Relaxed structures from a DFT study of ZnEt2 adsorbed on fluorinated α-Al2O3(0001), with 5.1 terminal F and 5.1 bridging F per nm²

They can include metastable forms and reference structures, such as a clean host or a free molecule. Learned potentials proposed many of the starting structures, and made any amorphous part.

A slab (Al56C4F28H10O70Zn), relaxed in r2SCAN+rVV10 with the first 42 atoms held:
169
Lattice="12.5758 0 0 -6.2879 10.891 0 0 0 35" pbc="T T F"
F 8.126 1.446 5.001
F 3.639 3.002 5.001
F -0.848 4.56 5
F 7.23 6.113 5.001
F 2.74 7.672 5
F -1.755 9.225 5
F 6.331 10.783 5
Al 0.031 0.167 6.603
Al 8.114 1.724 6.604
Al 3.624 3.28 6.603
Al -0.867 4.836 6.604
Al 7.217 6.391 6.604
Al 2.726 7.947 6.604
Al -1.766 9.503 6.603
F 8.436 0.029 7.319
F 3.944 1.585 7.319
F -0.547 3.14 7.318
F 7.538 4.697 7.318
F 3.046 6.253 7.318
F -1.444 7.808 7.318
F 6.639 9.364 7.318
O 11.106 0.622 7.385
O 1.325 1.072 7.357
O 6.614 2.178 7.385
O 9.409 2.628 7.357
O 2.123 3.734 7.385
O 4.918 4.184 7.357
O -2.368 5.29 7.385
O 0.427 5.74 7.357
O 5.716 6.846 7.385
O -4.065 7.295 7.357
O 1.225 8.402 7.385
O 4.02 8.852 7.357
O -3.267 9.957 7.385
O -0.472 10.407 7.357
Al 5.508 1.033 8.221
Al 1.017 2.589 8.221
Al 9.102 4.145 8.221
Al 4.61 5.701 8.221
Al 0.118 7.257 8.221
Al -4.372 8.813 8.221
Al 3.712 10.369 8.221
Al 2.664 0.471 8.541
Al 10.747 2.027 8.542
Al 6.258 3.583 8.544
Al 1.762 5.136 8.545
Al -2.728 6.692 8.542
Al 5.356 8.249 8.539
Al 0.867 9.805 8.542
O 4.292 0.111 9.47
O 6.813 0.528 9.492
O 9.613 0.897 9.466
O -0.198 1.664 9.471
O 2.324 2.081 9.491
O 5.122 2.457 9.469
O 7.883 3.218 9.469
O 10.409 3.632 9.484
O 0.626 4.01 9.471
O 3.389 4.776 9.472
O 5.912 5.196 9.484
O 8.712 5.566 9.461
O -1.101 6.333 9.469
O 1.422 6.747 9.489
O 4.216 7.122 9.467
O 6.978 7.898 9.454
O -3.064 8.312 9.48
O -0.27 8.679 9.468
O 2.49 9.443 9.468
O 5.016 9.859 9.489
O -4.762 10.24 9.468
Al 0.012 0.011 10.297
Al 8.106 1.566 10.301
Al 3.613 3.123 10.296
Al -0.891 4.674 10.303
Al 7.202 6.241 10.286
Al 2.707 7.786 10.292
Al -1.779 9.343 10.291
Al 5.388 1.036 10.82
Al 0.885 2.584 10.823
Al 8.962 4.138 10.831
Al 4.478 5.693 10.824
Al -0.026 7.246 10.824
Al -4.504 8.82 10.807
Al 3.581 10.365 10.817
O 8.357 0.139 11.643
O 11.166 0.507 11.623
O 6.668 2.074 11.644
O 2.171 3.622 11.634
O 7.447 4.812 11.63
O -2.318 5.168 11.614
O 5.754 6.741 11.625
O 8.275 7.182 11.604
O 1.262 8.289 11.636
O 3.789 8.705 11.647
O -3.221 9.859 11.631
O 1.114 0.923 11.663
O 3.877 1.699 11.652
O 9.191 2.479 11.65
O -0.625 3.24 11.659
O 4.699 4.042 11.66
O 0.199 5.595 11.658
O 2.96 6.359 11.66
O -1.534 7.914 11.657
O 6.567 9.477 11.656
O -0.69 10.263 11.654
Al 2.747 0.581 12.566
Al 10.817 2.108 12.586
Al 6.362 3.691 12.608
Al 1.814 5.23 12.579
Al -2.712 6.771 12.584
Al 5.418 8.347 12.562
Al 0.944 9.914 12.567
Al 7.975 1.577 12.905
Al 3.489 3.126 12.887
Al -1.063 4.647 12.902
Al 7.081 6.227 12.878
Al 2.571 7.782 12.888
Al -1.909 9.342 12.878
Al 6.177 10.88 12.894
O 6.867 0.416 13.736
O 2.38 1.974 13.737
O 5.958 5.097 13.734
F 8.638 5.833 13.66
O -3.005 8.22 13.732
O 5.056 9.745 13.723
F 9.56 0.954 13.752
O -0.407 1.496 13.77
F 5.044 2.574 13.822
O 7.692 3.092 13.791
O 10.471 3.483 13.767
F 0.548 4.124 13.807
O 3.157 4.631 13.771
O -1.341 6.176 13.752
O 1.466 6.644 13.757
F 4.124 7.234 13.82
O 6.733 7.744 13.751
F -0.357 8.782 13.846
O 2.26 9.295 13.761
O -2.214 10.859 13.762
F -4.859 10.307 13.905
Al 5.369 0.883 14.505
Al 0.871 2.432 14.497
Al 4.456 5.546 14.496
Al -0.056 7.085 14.472
Al -4.525 8.603 14.48
Al 3.562 10.191 14.521
Al 9.071 3.546 14.885
H -2.966 5.837 15.554
F 9.106 2.242 15.931
F 5.329 1.136 16.119
F 0.851 2.702 16.11
H 7.095 5.688 16.077
F 4.48 5.778 16.116
F -0.29 7.186 16.107
F -4.39 8.455 16.127
F 3.598 10.234 16.15
C 9.187 5.077 16.237
C 7.774 5.288 16.828
H -2.651 4.617 16.911
H 7.372 4.33 17.161
Zn -2.676 6.851 17.227
H -0.887 9.379 17.262
H -2.565 9.932 17.272
H 7.703 5.961 17.692
C -1.773 9.501 17.886
C -2.2 8.184 18.529
H -1.524 10.243 18.649
H -1.398 7.762 19.139
H -3.069 8.321 19.177

A slab (Al56C4F28H10O70Zn), relaxed in r2SCAN+rVV10 with the first 42 atoms held:
169
Lattice="12.5758 0 0 -6.2879 10.891 0 0 0 35" pbc="T T F"
F 8.126 1.446 5.001
F 3.639 3.002 5.001
F -0.848 4.56 5
F 7.23 6.113 5.001
F 2.74 7.672 5
F -1.755 9.225 5
F 6.331 10.783 5
Al 0.031 0.167 6.603
Al 8.114 1.724 6.604
Al 3.624 3.28 6.603
Al -0.867 4.836 6.604
Al 7.217 6.391 6.604
Al 2.726 7.947 6.604
Al -1.766 9.503 6.603
F 8.436 0.029 7.319
F 3.944 1.585 7.319
F -0.547 3.14 7.318
F 7.538 4.697 7.318
F 3.046 6.253 7.318
F -1.444 7.808 7.318
F 6.639 9.364 7.318
O 11.106 0.622 7.385
O 1.325 1.072 7.357
O 6.614 2.178 7.385
O 9.409 2.628 7.357
O 2.123 3.734 7.385
O 4.918 4.184 7.357
O -2.368 5.29 7.385
O 0.427 5.74 7.357
O 5.716 6.846 7.385
O -4.065 7.295 7.357
O 1.225 8.402 7.385
O 4.02 8.852 7.357
O -3.267 9.957 7.385
O -0.472 10.407 7.357
Al 5.508 1.033 8.221
Al 1.017 2.589 8.221
Al 9.102 4.145 8.221
Al 4.61 5.701 8.221
Al 0.118 7.257 8.221
Al -4.372 8.813 8.221
Al 3.712 10.369 8.221
Al 2.664 0.471 8.541
Al 10.747 2.027 8.541
Al 6.257 3.583 8.544
Al 1.762 5.136 8.545
Al -2.728 6.693 8.543
Al 5.358 8.249 8.539
Al 0.865 9.804 8.542
O 4.291 0.111 9.469
O 6.814 0.526 9.489
O 9.612 0.899 9.467
O -0.203 1.666 9.471
O 2.322 2.082 9.489
O 5.121 2.455 9.469
O 7.883 3.218 9.468
O 10.408 3.632 9.489
O 0.624 4.01 9.473
O 3.391 4.775 9.47
O 5.915 5.195 9.486
O 8.713 5.565 9.463
O -1.1 6.335 9.467
O 1.424 6.746 9.486
O 4.221 7.123 9.466
O 6.979 7.897 9.456
O -3.064 8.312 9.48
O -0.27 8.679 9.469
O 2.493 9.443 9.467
O 5.015 9.863 9.489
O -4.761 10.241 9.467
Al 0.015 0.012 10.293
Al 8.103 1.566 10.29
Al 3.609 3.122 10.294
Al -0.892 4.68 10.307
Al 7.205 6.242 10.296
Al 2.709 7.784 10.288
Al -1.782 9.342 10.295
Al 5.377 1.031 10.819
Al 0.879 2.589 10.822
Al 8.969 4.145 10.83
Al 4.487 5.692 10.822
Al -0.026 7.248 10.825
Al -4.503 8.818 10.811
Al 3.583 10.361 10.817
O 8.358 0.132 11.646
O 11.151 0.515 11.633
O 6.663 2.069 11.637
O 2.169 3.623 11.633
O 7.454 4.8 11.636
O -2.306 5.175 11.615
O 5.766 6.733 11.631
O 8.281 7.179 11.608
O 1.271 8.285 11.625
O 3.799 8.703 11.65
O 6.56 9.481 11.645
O -3.218 9.86 11.628
O 1.1 0.935 11.657
O 3.867 1.694 11.656
O 9.186 2.482 11.659
O -0.629 3.247 11.672
O 4.699 4.036 11.655
O 0.205 5.594 11.654
O 2.97 6.356 11.651
O -1.534 7.916 11.659
O -0.693 10.264 11.65
Al 2.728 0.57 12.581
Al 10.808 2.13 12.585
Al 6.349 3.687 12.593
Al 1.824 5.233 12.574
Al -2.698 6.782 12.607
Al 5.437 8.339 12.564
Al 0.933 9.893 12.564
Al 12.459 0.003 12.885
Al 7.967 1.552 12.879
Al 3.482 3.12 12.885
Al -1.05 4.674 12.91
Al 7.106 6.223 12.898
Al 2.583 7.77 12.878
Al -1.914 9.341 12.886
F 8.688 5.793 13.631
O 6.872 0.401 13.728
O 2.371 1.979 13.741
O 5.973 5.084 13.732
O 1.478 6.638 13.735
O -3.017 8.229 13.743
O 5.07 9.744 13.729
F 9.534 0.97 13.797
O -0.434 1.51 13.776
F 5.039 2.566 13.819
O 7.669 3.039 13.803
O 10.438 3.529 13.781
F 0.543 4.12 13.82
O 3.169 4.63 13.764
O -1.312 6.196 13.77
F 4.141 7.229 13.818
O 6.76 7.748 13.755
F -0.343 8.793 13.811
O 2.264 9.279 13.756
F -4.84 10.351 13.805
O -2.212 10.862 13.771
Al 5.378 0.878 14.492
Al 0.864 2.431 14.499
Al 4.472 5.538 14.499
Al -0.022 7.101 14.504
Al -4.524 8.643 14.515
Al 3.564 10.168 14.491
Al 8.988 3.683 14.815
H 10.19 2.008 15.756
F 8.4 4.93 15.829
F 5.477 1.178 16.102
F 0.801 2.666 16.117
F 4.461 5.747 16.12
F -0.03 7.337 16.121
F -4.561 8.934 16.121
F 3.542 10.379 16.113
C 9.541 2.51 16.48
H -1.639 4.16 16.891
H 9.165 1.615 16.998
Zn 7.697 3.266 17.103
C 10.441 3.345 17.422
H 5.342 3.754 17.598
H -1.359 2.727 17.873
H 9.879 3.817 18.235
C 6.192 3.558 18.256
H 5.667 1.49 18.695
H 6.387 4.495 18.786
C 5.884 2.417 19.224
H 5.009 2.658 19.835
H 6.712 2.225 19.909

A slab (Al56C4F28H10O70Zn), relaxed in r2SCAN+rVV10 with the first 42 atoms held:
169
Lattice="12.5758 0 0 -6.2879 10.891 0 0 0 35" pbc="T T F"
F 8.126 1.446 5.001
F 3.639 3.002 5.001
F -0.848 4.56 5
F 7.23 6.113 5.001
F 2.74 7.672 5
F -1.755 9.225 5
F 6.331 10.783 5
Al 0.031 0.167 6.603
Al 8.114 1.724 6.604
Al 3.624 3.28 6.603
Al -0.867 4.836 6.604
Al 7.217 6.391 6.604
Al 2.726 7.947 6.604
Al -1.766 9.503 6.603
F 8.436 0.029 7.319
F 3.944 1.585 7.319
F -0.547 3.14 7.318
F 7.538 4.697 7.318
F 3.046 6.253 7.318
F -1.444 7.808 7.318
F 6.639 9.364 7.318
O 11.106 0.622 7.385
O 1.325 1.072 7.357
O 6.614 2.178 7.385
O 9.409 2.628 7.357
O 2.123 3.734 7.385
O 4.918 4.184 7.357
O -2.368 5.29 7.385
O 0.427 5.74 7.357
O 5.716 6.846 7.385
O -4.065 7.295 7.357
O 1.225 8.402 7.385
O 4.02 8.852 7.357
O -3.267 9.957 7.385
O -0.472 10.407 7.357
Al 5.508 1.033 8.221
Al 1.017 2.589 8.221
Al 9.102 4.145 8.221
Al 4.61 5.701 8.221
Al 0.118 7.257 8.221
Al -4.372 8.813 8.221
Al 3.712 10.369 8.221
Al 2.665 0.471 8.541
Al 10.748 2.028 8.541
Al 6.257 3.583 8.544
Al 1.761 5.136 8.545
Al -2.727 6.693 8.544
Al 5.358 8.248 8.539
Al 0.865 9.804 8.543
O 4.292 0.111 9.47
O 6.814 0.527 9.491
O 9.612 0.899 9.467
O -0.202 1.665 9.469
O 2.324 2.082 9.489
O 5.121 2.456 9.471
O 7.883 3.217 9.468
O 10.408 3.632 9.489
O 0.625 4.01 9.473
O 3.39 4.775 9.471
O 5.914 5.196 9.485
O 8.713 5.565 9.463
O -1.101 6.333 9.47
O 1.423 6.747 9.487
O 4.219 7.123 9.466
O 6.979 7.896 9.454
O -3.064 8.311 9.479
O -0.271 8.679 9.47
O 2.492 9.444 9.469
O 5.014 9.861 9.487
O -4.761 10.24 9.465
Al 0.015 0.01 10.289
Al 8.104 1.566 10.291
Al 3.61 3.122 10.297
Al -0.89 4.678 10.309
Al 7.205 6.242 10.292
Al 2.707 7.784 10.29
Al -1.782 9.342 10.297
Al 5.379 1.033 10.822
Al 0.882 2.588 10.821
Al 8.967 4.144 10.83
Al 4.483 5.693 10.821
Al -0.027 7.248 10.829
Al -4.501 8.816 10.809
Al 3.581 10.361 10.816
O 8.358 0.137 11.65
O 11.154 0.511 11.626
O 6.663 2.075 11.644
O 2.17 3.622 11.634
O 7.448 4.803 11.63
O -2.311 5.168 11.625
O 5.761 6.735 11.628
O 8.279 7.178 11.606
O 1.269 8.289 11.629
O 3.796 8.704 11.649
O 6.562 9.479 11.639
O -3.216 9.858 11.626
O 1.106 0.932 11.653
O 3.868 1.696 11.659
O 9.187 2.482 11.659
O -0.626 3.244 11.668
O 4.698 4.039 11.658
O 0.203 5.592 11.654
O 2.968 6.357 11.652
O -1.535 7.913 11.662
O -0.69 10.266 11.654
Al 2.73 0.569 12.58
Al 10.817 2.117 12.58
Al 6.348 3.695 12.595
Al 1.822 5.234 12.575
Al -2.703 6.775 12.616
Al 5.435 8.341 12.559
Al 0.935 9.901 12.572
Al 7.97 1.569 12.882
Al 3.482 3.12 12.889
Al -1.053 4.664 12.914
Al 7.096 6.23 12.888
Al 2.579 7.774 12.882
Al -1.914 9.337 12.885
Al 6.18 10.886 12.878
F 8.658 5.794 13.634
O 6.876 0.417 13.739
O 2.373 1.979 13.748
O 5.971 5.092 13.736
O 1.475 6.639 13.736
O -3.017 8.225 13.745
O 5.075 9.742 13.721
F 9.544 0.974 13.797
O -0.423 1.497 13.765
F 5.042 2.568 13.825
O 7.681 3.071 13.804
O 10.458 3.492 13.783
F 0.546 4.118 13.818
O 3.167 4.631 13.767
O -1.314 6.189 13.769
F 4.136 7.231 13.821
O 6.756 7.751 13.751
F -0.343 8.795 13.814
O 2.268 9.286 13.761
F -4.835 10.346 13.803
O -2.213 10.86 13.763
Al 5.369 0.875 14.498
Al 0.859 2.426 14.496
Al 4.467 5.541 14.502
Al -0.028 7.098 14.503
Al -4.525 8.639 14.514
Al 3.577 10.173 14.489
Al 9.019 3.663 14.822
H 8.466 1.665 15.773
F 9.086 5.025 15.845
F 5.413 1.131 16.114
F 0.731 2.672 16.112
F 4.465 5.746 16.123
F -0.022 7.34 16.12
F -4.565 8.922 16.122
F 3.589 10.383 16.112
C 8.912 2.358 16.494
H 7.037 3.421 16.924
H 9.577 1.641 16.999
Zn 10.374 3.699 17.099
C 7.793 2.836 17.45
H -0.106 4.929 17.473
H 7.29 1.99 17.918
H -1.978 6.608 17.926
C -0.94 4.698 18.14
H 8.169 3.482 18.251
C -1.558 5.976 18.709
H -0.54 4.051 18.923
H -0.801 6.57 19.228
H -2.355 5.763 19.425

A slab (Al56C4F28H10O70Zn), relaxed in r2SCAN+rVV10 with the first 42 atoms held:
169
Lattice="12.5758 0 0 -6.2879 10.891 0 0 0 35" pbc="T T F"
F 8.126 1.446 5.001
F 3.639 3.002 5.001
F -0.848 4.56 5
F 7.23 6.113 5.001
F 2.74 7.672 5
F -1.755 9.225 5
F 6.331 10.783 5
Al 0.031 0.167 6.603
Al 8.114 1.724 6.604
Al 3.624 3.28 6.603
Al -0.867 4.836 6.604
Al 7.217 6.391 6.604
Al 2.726 7.947 6.604
Al -1.766 9.503 6.603
F 8.436 0.029 7.319
F 3.944 1.585 7.319
F -0.547 3.14 7.318
F 7.538 4.697 7.318
F 3.046 6.253 7.318
F -1.444 7.808 7.318
F 6.639 9.364 7.318
O 11.106 0.622 7.385
O 1.325 1.072 7.357
O 6.614 2.178 7.385
O 9.409 2.628 7.357
O 2.123 3.734 7.385
O 4.918 4.184 7.357
O -2.368 5.29 7.385
O 0.427 5.74 7.357
O 5.716 6.846 7.385
O -4.065 7.295 7.357
O 1.225 8.402 7.385
O 4.02 8.852 7.357
O -3.267 9.957 7.385
O -0.472 10.407 7.357
Al 5.508 1.033 8.221
Al 1.017 2.589 8.221
Al 9.102 4.145 8.221
Al 4.61 5.701 8.221
Al 0.118 7.257 8.221
Al -4.372 8.813 8.221
Al 3.712 10.369 8.221
Al 2.665 0.471 8.541
Al 10.748 2.028 8.541
Al 6.257 3.583 8.544
Al 1.761 5.136 8.545
Al -2.727 6.693 8.544
Al 5.358 8.248 8.539
Al 0.865 9.804 8.543
O 4.292 0.111 9.47
O 6.814 0.527 9.491
O 9.612 0.899 9.467
O -0.202 1.665 9.469
O 2.324 2.082 9.489
O 5.122 2.456 9.471
O 7.883 3.217 9.468
O 10.408 3.632 9.489
O 0.625 4.01 9.473
O 3.39 4.775 9.471
O 5.914 5.196 9.485
O 8.713 5.565 9.463
O -1.101 6.333 9.47
O 1.423 6.747 9.487
O 4.219 7.123 9.466
O 6.979 7.896 9.454
O -3.064 8.311 9.479
O -0.271 8.679 9.47
O 2.491 9.444 9.469
O 5.014 9.861 9.487
O -4.761 10.24 9.465
Al 0.015 0.01 10.289
Al 8.104 1.566 10.291
Al 3.61 3.122 10.297
Al -0.89 4.678 10.309
Al 7.205 6.242 10.292
Al 2.707 7.784 10.29
Al -1.782 9.342 10.297
Al 5.379 1.033 10.822
Al 0.882 2.588 10.82
Al 8.967 4.144 10.83
Al 4.483 5.693 10.821
Al -0.027 7.248 10.829
Al -4.501 8.816 10.809
Al 3.581 10.361 10.816
O 8.358 0.137 11.65
O 11.154 0.511 11.626
O 6.663 2.075 11.644
O 2.17 3.622 11.634
O 7.447 4.804 11.63
O -2.311 5.168 11.625
O 5.761 6.736 11.628
O 8.279 7.178 11.606
O 1.269 8.289 11.63
O 3.796 8.705 11.649
O 6.562 9.479 11.639
O -3.216 9.858 11.626
O 1.106 0.932 11.653
O 3.868 1.696 11.659
O 9.187 2.482 11.659
O -0.626 3.244 11.668
O 4.698 4.039 11.658
O 0.203 5.592 11.654
O 2.968 6.358 11.652
O -1.535 7.913 11.662
O -0.69 10.266 11.654
Al 2.731 0.569 12.58
Al 10.817 2.117 12.58
Al 6.348 3.695 12.594
Al 1.822 5.234 12.575
Al -2.703 6.774 12.616
Al 5.435 8.341 12.56
Al 0.935 9.902 12.572
Al 7.97 1.569 12.882
Al 3.483 3.121 12.889
Al -1.052 4.664 12.914
Al 7.096 6.23 12.888
Al 2.579 7.774 12.882
Al -1.914 9.336 12.886
Al 6.18 10.886 12.878
F 8.657 5.794 13.634
O 6.877 0.417 13.739
O 2.373 1.978 13.748
O 5.971 5.092 13.736
O 1.474 6.639 13.737
O -3.017 8.225 13.745
O 5.075 9.742 13.721
F 9.545 0.975 13.796
O -0.423 1.497 13.765
F 5.042 2.568 13.825
O 7.681 3.073 13.804
O 10.459 3.492 13.783
F 0.546 4.117 13.819
O 3.167 4.631 13.767
O -1.314 6.189 13.768
F 4.136 7.231 13.821
O 6.756 7.751 13.751
F -0.344 8.795 13.815
O 2.269 9.287 13.761
F -4.835 10.346 13.803
O -2.213 10.86 13.763
Al 5.369 0.875 14.498
Al 0.859 2.425 14.495
Al 4.467 5.541 14.501
Al -0.029 7.098 14.503
Al -4.525 8.639 14.514
Al 3.577 10.174 14.489
Al 9.019 3.665 14.822
H 8.466 1.661 15.779
F 9.101 5.028 15.843
F 5.412 1.13 16.114
F 0.735 2.667 16.112
F 4.465 5.746 16.123
F -0.023 7.338 16.121
F -4.565 8.922 16.122
F 3.588 10.389 16.111
C 8.905 2.364 16.495
H 7.029 3.433 16.902
H 9.565 1.651 17.013
Zn 10.383 3.691 17.094
C 7.782 2.853 17.439
H -0.091 4.915 17.451
H 7.275 2.013 17.913
H -1.948 6.59 17.973
C -0.913 4.674 18.13
H 8.155 3.509 18.234
C -1.514 5.942 18.735
H -0.498 4.011 18.892
H -0.743 6.524 19.247
H -2.295 5.718 19.465

A slab (Al56C4F28H10O70Zn), relaxed in r2SCAN+rVV10 with the first 42 atoms held:
169
Lattice="12.5758 0 0 -6.2879 10.891 0 0 0 35" pbc="T T F"
F 8.126 1.446 5.001
F 3.639 3.002 5.001
F -0.848 4.56 5
F 7.23 6.113 5.001
F 2.74 7.672 5
F -1.755 9.225 5
F 6.331 10.783 5
Al 0.031 0.167 6.603
Al 8.114 1.724 6.604
Al 3.624 3.28 6.603
Al -0.867 4.836 6.604
Al 7.217 6.391 6.604
Al 2.726 7.947 6.604
Al -1.766 9.503 6.603
F 8.436 0.029 7.319
F 3.944 1.585 7.319
F -0.547 3.14 7.318
F 7.538 4.697 7.318
F 3.046 6.253 7.318
F -1.444 7.808 7.318
F 6.639 9.364 7.318
O 11.106 0.622 7.385
O 1.325 1.072 7.357
O 6.614 2.178 7.385
O 9.409 2.628 7.357
O 2.123 3.734 7.385
O 4.918 4.184 7.357
O -2.368 5.29 7.385
O 0.427 5.74 7.357
O 5.716 6.846 7.385
O -4.065 7.295 7.357
O 1.225 8.402 7.385
O 4.02 8.852 7.357
O -3.267 9.957 7.385
O -0.472 10.407 7.357
Al 5.508 1.033 8.221
Al 1.017 2.589 8.221
Al 9.102 4.145 8.221
Al 4.61 5.701 8.221
Al 0.118 7.257 8.221
Al -4.372 8.813 8.221
Al 3.712 10.369 8.221
Al 2.664 0.471 8.541
Al 10.747 2.027 8.541
Al 6.258 3.583 8.544
Al 1.762 5.136 8.545
Al -2.728 6.693 8.543
Al 5.358 8.249 8.539
Al 0.865 9.804 8.542
O 4.291 0.111 9.469
O 6.814 0.526 9.489
O 9.612 0.899 9.467
O -0.203 1.666 9.471
O 2.323 2.082 9.489
O 5.121 2.455 9.47
O 7.884 3.218 9.469
O 10.408 3.632 9.489
O 0.624 4.01 9.473
O 3.391 4.775 9.47
O 5.915 5.195 9.486
O 8.713 5.565 9.463
O -1.1 6.335 9.467
O 1.424 6.746 9.486
O 4.221 7.123 9.466
O 6.979 7.897 9.455
O -3.064 8.312 9.48
O -0.27 8.679 9.469
O 2.493 9.444 9.467
O 5.015 9.863 9.489
O -4.761 10.241 9.467
Al 0.015 0.011 10.293
Al 8.103 1.565 10.29
Al 3.609 3.122 10.295
Al -0.891 4.68 10.307
Al 7.205 6.242 10.296
Al 2.709 7.784 10.288
Al -1.782 9.342 10.296
Al 5.377 1.031 10.82
Al 0.88 2.589 10.822
Al 8.969 4.145 10.83
Al 4.487 5.692 10.821
Al -0.026 7.248 10.825
Al -4.503 8.818 10.811
Al 3.583 10.361 10.816
O 8.358 0.133 11.646
O 11.151 0.515 11.633
O 6.663 2.07 11.638
O 2.169 3.623 11.633
O 7.453 4.8 11.636
O -2.306 5.174 11.616
O 5.766 6.733 11.631
O 8.281 7.179 11.607
O 1.271 8.285 11.624
O 3.799 8.704 11.649
O 6.56 9.481 11.644
O -3.218 9.86 11.629
O 1.101 0.935 11.657
O 3.867 1.694 11.657
O 9.187 2.482 11.661
O -0.628 3.247 11.671
O 4.699 4.036 11.656
O 0.205 5.594 11.654
O 2.97 6.356 11.65
O -1.534 7.916 11.659
O -0.693 10.264 11.651
Al 2.728 0.57 12.582
Al 10.809 2.129 12.584
Al 6.349 3.687 12.594
Al 1.824 5.233 12.574
Al -2.698 6.782 12.608
Al 5.437 8.339 12.564
Al 0.933 9.893 12.565
Al 12.46 0.002 12.885
Al 7.968 1.553 12.881
Al 3.483 3.12 12.886
Al -1.05 4.674 12.91
Al 7.105 6.224 12.897
Al 2.582 7.77 12.877
Al -1.913 9.341 12.887
F 8.687 5.793 13.628
O 6.872 0.402 13.729
O 2.372 1.979 13.743
O 5.973 5.085 13.734
O 1.478 6.638 13.735
O -3.017 8.229 13.744
O 5.071 9.744 13.727
F 9.534 0.968 13.799
O -0.433 1.509 13.775
F 5.04 2.566 13.82
O 7.672 3.042 13.805
O 10.441 3.527 13.782
F 0.544 4.12 13.819
O 3.169 4.63 13.765
O -1.312 6.196 13.77
F 4.142 7.23 13.815
O 6.759 7.748 13.754
F -0.343 8.793 13.811
O 2.264 9.279 13.755
F -4.839 10.35 13.806
O -2.211 10.863 13.772
Al 5.379 0.877 14.494
Al 0.864 2.431 14.5
Al 4.471 5.54 14.498
Al -0.022 7.101 14.504
Al -4.525 8.641 14.515
Al 3.565 10.165 14.49
Al 8.993 3.684 14.815
H 10.181 2.022 15.741
F 8.454 4.942 15.834
F 5.485 1.177 16.104
F 0.794 2.669 16.117
F 4.452 5.761 16.117
F -0.028 7.338 16.121
F -4.566 8.928 16.122
F 3.545 10.365 16.114
C 9.521 2.484 16.482
H 9.158 1.565 16.963
H -1.677 4.133 16.953
Zn 7.681 3.23 17.077
C 10.406 3.298 17.456
H 5.293 3.625 17.511
H -1.393 2.672 17.894
H 6.436 5.859 17.99
C 6.17 3.698 18.158
H 9.833 3.739 18.279
C 6.292 5.099 18.758
H 6.05 2.933 18.929
H 5.382 5.364 19.303
H 7.126 5.173 19.459
